| compound | symmetry | theory | calculated least direct gap [eV] |
|---|---|---|---|
| Na₅Mn₆Pd₁₂O₃₆ | #8 | r²SCAN+U | 0.48 |